Simulation summary

According to r²SCAN, an O atom (bonded to 3 In and 1 Zn; 3.36 Å from the defect) at an O vacancy holding two H (charge +2; as one H on metal and a hydroxyl; the missing O was bonded to 2 In and 2 Ga; nearest metals Ga at 1.8 Å, In at 2.0 Å, Ga at 2.4 Å, In at 2.6 Å and In at 3.7 Å) in amorphous InGaZnO4 generated with a cooling rate of 270 K/ps (remark: such values missed their lab check; a learned potential made the glass; the sign means little, as η is near 1) has a ¹⁷O quadrupole coupling C_Q (eQV_zz/h) of 1.79 MHz and a η_Q of 0.99.
According to r²SCAN on r²SCAN+rVV10 geometries, a proton bound to O at the 180° domain wall on (100) in polar orthorhombic (Pca21) HfO2 (with the tetragonal pattern kept and the polar layers in register, charge +1, defect at (0.25, 0.75, 0.25) of the non-polar parent's cell, 3-fold O site, one defect per 51 Å² of wall) (remark: not checked against measurements; the fixed cell favours places midway through a step; uncorrected for its images' field, which can attract the wall) has a defect–domain-wall binding energy (positive = attractive) of 0.003 eV.
At the r²SCAN level, an N dangling bond (backed by three Ga) near the interface of Si3N4 on the polar faces of GaN (1.0 Å into the GaN from interface 2, the N face, (000-1), of GaN against Si3N4, total charge +1, reaction: N-H + H on an anion → bare N + H2) (remark: one path at one site in one model; the bonds that change differ from those named; the path dips below its start; a lower spin state wasn't relaxed; not checked against measurements) shows an E_IS relative to isolated DB⁰ + H2(g) + h⁺ at the GaN VBM of -4.43 eV.
At the ωB97M-V//ωB97X-D3(BJ) level, gaseous CrCl (name: chromium monochloride) shows a cation relaxation energy (E_relaxed − E_neutral geometry) of -0.09 eV.